Computed values

A Zn atom (bonded to 4 O; 3.96 Å from the defect) at an O vacancy with one H 4.0 Å away (charge -1; as H on metal; the missing O was bonded to 1 Ga and 2 Zn; the metals nearest to the vacant site are Zn at 1.4 Å, Zn at 1.7 Å, Ga at 2.1 Å, Ga at 3.1 Å and Zn at 3.2 Å) in amorphous Ga-Zn mixed oxide with a molar Ga-to-Zn ratio of 1:2 was studied in r2SCAN meta-GGA (remark: not checked against measurements; a learned potential made the glass; metals trap two of the electrons, and in HSE06 such forms are almost never as stable as charge +1; without the cell's charged background, about 0.2 eV higher per unit of positive charge; with the core hole its sign may differ), where its initial-state Zn 1s binding-energy shift (relative to its element's mean in the defect-free film) equals -0.74 eV and its initial-state Zn 1s binding-energy shift (relative to the same atom without the defect) equals 0.04 eV.